{"compound": "β-silicon nitride", "system": "Se at the N position (SeN), 2c position, (x, y, z) = (1/3, 2/3, 0.25)", "method": "r²SCAN with HSE06 band edges", "remark": "further charges may be stable", "zero-phonon energy for hole capture at a centre of charge -1 [eV]": 3.69, "relaxation energy for hole capture in charge state -1 [eV]": 1.12, "average vibrational quantum for hole capture by a center of charge -1 [meV]": 72, "lower-bound Huang-Rhys factor for capture of a hole by the defect with charge -1": 15.5, "classical nonradiative hole-trapping barrier (defect charge -1 before capture) [eV]": 1.47, "PL peak position for radiative hole capture by the -1 charge state [eV]": 2.57}
{"compound": "bixbyite indium(III) oxide", "system": "Br diffusing interstitially, q = +1", "method": "DFT-r2SCAN", "remark": "this method missed its lab check", "migration energy for three-dimensional diffusion [eV]": 1.11}
{"compound": "monoclinic BaPt(PO4)2(110)", "space_group": "C2/m, no. 12", "system": "O termination above P, O and 2 O, from the bulk band edges", "method": "DFT-HSE06", "E_vac − E_VBM [eV]": 10.0}
{"compound": "rhombohedral lithium hexafluoroarsenate (LiAsF6)", "space_group": "R-3, no. 148", "system": "interstitial H atom (H_i), growth conditions giving the lowest defect formation energy", "method": "r²SCAN with HSE06 band edges", "formation energy with the Fermi level at midgap [eV]": 0.61}
{"compound": "tetragonal BeCN2", "space_group": "I-42d, no. 122", "system": "Fe at the Be position (FeBe)", "method": "r²SCAN with HSE06 band edges", "unpaired electron count at charge +1": 5, "unpaired electron count at charge 0": 4, "unpaired electron count at charge -1": 3, "unpaired electron count at charge -2": 2, "unpaired electron count at charge -3": 1}
{"compound": "wurtz-stannite Cu2CdSiS4", "system": "one cadmium and one copper atom with their lattice sites swapped, charge: 0", "method": "DFT-r2SCAN", "swap energy ΔE_swap for two nearby atoms [eV]": 0.43}
{"compound": "monoclinic Tb3ONSe2", "space_group": "C2/m, no. 12", "system": "C at the O position (CO)", "method": "r²SCAN with HSE06 band edges", "remark": "further charges may be stable", "unpaired electron count at charge +4": 0.00, "unpaired electron count at charge 0": 2, "unpaired electron count at charge -1": 1, "unpaired electron count at charge -2": 0.00}
{"compound": "hexagonal LaMgGa(11-21)", "space_group": "P-62m, no. 189", "system": "MgGa termination above La and, on the other side, 2 Ga termination above 2 La", "method": "DFT-r2SCAN", "mean E_surf [J/m²]": 0.98, "directionally averaged mean tensile surface stress f [N/m]": 0.8}